Calculated properties

1. Ag2In2Se3S in C2, Pr on Ag's site, in the growth that favours it most: r2SCAN+rVV10 with HSE06 band edges (remark: further charges may be stable) formation energy in the +2 charge state with the Fermi level at the valence band maximum 0.83 eV, formation energy in the +1 charge state with the Fermi level at the valence band maximum 1.94 eV, formation energy in the 0 charge state with the Fermi level at the valence band maximum 3.10 eV
2. loellingite As2Fe, C_{As}: r2SCAN with HSE06 band edges (remark: further charges may be stable) no. of unpaired electrons for defect charge +2 3, no. of unpaired electrons for defect charge -1 0.00
3. BaSi2O4(OH)2·2H2O in P21/c, (100) surface, ending in H (out of OH) over half a plane of O2H2, H, O (out of OH) and O, from the bulk band edges: r2SCAN E_vac − E_CBM 0.5 eV
4. Ga2SbSe4 in P4/nnc, Br_{Se}: HSE06 (3−/+) thermodynamic transition level above the valence band edge 1.78 eV, (3−/+) thermodynamic transition level below the conduction band edge 0.70 eV
5. chalcopyrite CuGaTe2, Ga_{i}: r2SCAN+rVV10 with HSE06 band edges 0–0 transition energy for hole capture starting from charge state 0 1.24 eV, relaxation energy E_rel (hole capture, initial charge 0) 0.22 eV, average phonon energy for hole capture in charge state 0 14 meV, Huang–Rhys factor S (lower bound, hole capture, q = 0) 16.1, classical activation barrier to radiationless hole capture at a centre of charge 0 1.16 eV, emission peak energy for radiative hole capture in charge state 0 1.02 eV
6. barium copper indium fluoride BaCuInF7 in C2/c, V_{Ba}[0], Ba-rich: r2SCAN formation energy before geometry optimization 14.03 eV
7. HgBeSe2 in I-42d, La on Hg's site, in the growth that favours it most: r2SCAN with HSE06 band edges (remark: further charges may be stable) formation energy (E_F = E_g/2) 1.52 eV
8. rubidium manganese hydride Rb3MnH5 in I4/mcm, (100) slab, terminated by Rb over 2 H, from the bulk band edges: r2SCAN E_vac − E_CBM -0.5 eV
9. Cu2HgSiTe2Se2 in C2, N on Te's site, in the growth that favours it most: r2SCAN+rVV10 with HSE06 band edges formation energy in the 0 charge state with the Fermi level at the valence band maximum 3.53 eV, formation energy in the -1 charge state with the Fermi level at the valence band maximum 3.56 eV
10. La-Cu-Au-Al compound La5Cu4AuAl15 in I4mm, (001) slab, terminated by La over Al, 2 Al, Cu, La, Al, 2 Al, Cu, La, Al, 2 Al, Cu, La, Al, 2 Al and Cu and, on the other side, terminated by Au over 2 Al: r2SCAN average surface energy 1.50 J m-2, azimuthally averaged mean surface stress (tensile > 0) 0.5 N/m
11. barium iridium oxide Ba2IrO5 in Pnma, V_{O}[0], site 8d at 0.18 0.01 0.62, O-rich: r2SCAN formation energy before geometry optimization 3.27 eV, change in net magnetisation 0.0 μ_B
12. BaSb2O6 in P-31m, Mo on Sb's site: r2SCAN with HSE06 band edges 0–0 transition energy for hole capture starting from charge state 0 3.05 eV, relaxation energy E_rel (hole capture, initial charge 0) 0.88 eV, average phonon energy for hole capture in charge state 0 71 meV, Huang–Rhys factor S (lower bound, hole capture, q = 0) 12.4, classical activation barrier to radiationless hole capture at a centre of charge 0 1.34 eV, emission peak energy for radiative hole capture in charge state 0 2.17 eV